Calculated properties

With PBEsol, we obtain for monoclinic Zn10TiZr [C2/m] a volume of 14.8 Å³/atom. With r2SCAN+SOC, we obtain for tetragonal Ru2SrGeAs [I4mm] a volume of 19.2 Å³/atom.